Simulation summary

| Formula | Symmetry | System | Functional | Remark | Result |
|---|---|---|---|---|---|
| ferroelectric LiNbO3 | R3c | Se substituting for Li, 1 in 8 | r2SCAN meta-GGA | - | substitution energy 7.68 eV |
| InBiS2 | R-3m | - | HSE06 hybrid DFT | - | theoretical band gap 0.00 eV |
| RbNaCuP | P21/m | neutral Rb-on-Na antisite, 32-atom cell, from the pure elements | HSE06 hybrid DFT | doubtful: it includes the strain energy of another functional's geometry | formation energy 0.44 eV |
| GaAl5 | P-6m2 | (11-20) slab, t_film = 5.7 Å | GGA-PBEsol | - | density of states within about 0.2 eV of the Fermi level 0.405 states/eV per atom |
| SrCu2SiS4 | I-42m | (100) slab, t_film = 9.2 Å | DFT-LDA | - | electron affinity 3.47 eV |
| Ir4Ni | R-3m | Ni-site Ag, site fraction 1/7 | HISS | - | density of states within about 0.4 eV of the Fermi level 0.630 states/eV per atom |
| Sc5RhAg4 | P4/mmm | - | GGA-PBEsol | doubtful | density of states within about 0.2 eV of the Fermi level 0.849 states/eV per atom |
| CoPdNi6 | Cmmm | Ni-site Cu (site 3 of 3), site fraction 1/24 | SevenNet-0 (machine-learned potential) | - | substitution energy -0.09 eV |
| Bi4V2O11 | P-1 | neutral O interstitial, 34-atom simulation cell, with respect to the elemental phases | r2SCAN+D3(BJ) | doubtful: it includes the strain energy of another functional's geometry | formation energy 0.59 eV |
| TiAg8 | I4/mmm | - | HSE06 hybrid DFT | doubtful: it includes the strain energy of another functional's geometry | formation energy 0.08 eV per atom |
| InAlSe2 | R3m | - | PET-OMat-S (machine-learned potential) | - | volume 23.9 Å³ per atom |
| Al6As5Sb | Pmm2 | - | GGA-PBEsol | - | theoretical widest gap near the Fermi level 0.750 eV; theoretical gap between filled and empty levels 0.750 eV |
| HfRuNiSi2 | I-4m2 | neutral Ru-on-Hf antisite defect, 25-atom supercell | r2SCAN meta-GGA | - | density of states within about 0.4 eV of the Fermi level 0.473 states/eV per atom |
| BaMgZr2O6 | I-42m | - | SevenNet-0+D3(BJ) (machine-learned potential) | - | formation energy -3.09 eV per atom |
| FeCo2 | R3m | neutral Co-on-Fe antisite defect (6-fold site), 24-atom supercell | GGA-PBEsol | - | density of states within about 0.4 eV of the Fermi level 1.131 states/eV per atom; spin polarisation near the Fermi level -47.29 %; net spin moment of the cell 43.7 μB; largest spin moment on one atom 2.759 μB |
| SrInP | Pnma | (100) slab, t_film = 7.4 Å | HSE06 hybrid DFT | - | theoretical band gap 0.00 eV |